compound  space group  method  largest electro-optic tensor element r_ij [pm/V]  largest EO figure of merit n³r [pm/V]  maximum n³r/ε with ε along the applied field [pm/V]
monoclinic Ta12MoO33  C2, no. 5  r²SCAN  0.27  2.62  0.08
monoclinic ordered Hf0.5Zr0.5S3  Pm, no. 6  r²SCAN and r²SCAN+rVV10  1.43  17.5  2.97
rhombohedral Mg3MoO6  R3, no. 146  r²SCAN  6.38  54.7  2.87
monoclinic BaB2S4  Cc, no. 9  r²SCAN  3.66  37.5  4.27
orthorhombic Ca2MgAs2  Cmc2_1, no. 36  r²SCAN and r²SCAN+rVV10  1.72  37.3  2.48
rhombohedral Mg2GaSbO6  R3, no. 146  r²SCAN  1.39  9.74  0.74
MgHg2CdS4  I-42m  r²SCAN and r²SCAN+rVV10  9.73  150  10.9
monoclinic LaScGe2O7  C2, no. 5  r²SCAN  1.81  11.6  1.10
tetragonal Cd4BeS5  I-4, no. 82  r²SCAN  3.03  38.6  4.23
monoclinic GeAsP  P2_1, no. 4  r²SCAN and r²SCAN+rVV10  2.66  110  8.13
orthorhombic SiP  Cmc21  r²SCAN and r²SCAN+rVV10  0.24  5.78  0.81
trigonal ordered MgSe0.5S0.5  P3m1, no. 156  r²SCAN  1.52  12.4  1.78